First-principles data

rev-vdW-DF2//r2SCAN+rVV10 run on amorphous HfO2 with 6.7 OH per nm², reaction C6H9* + H* → BuCCH at a full inhibitor layer of 1-hexyne (bound by BuCCH + OH* → C6H9* + H2O; 5.0 per nm²), 1.19 nm² cell (remark: r2SCAN+rVV10 missed its lab check on layers' densities and losses; one patch of a glass that a learned potential made; the reference surface relaxed to a lower form) finished: activation energy = 0.60 eV, energy of reaction to the adsorbed products = -0.13 eV, ΔE_rxn (separated products) = 0.34 eV, gaseous product desorption energy = 0.46 eV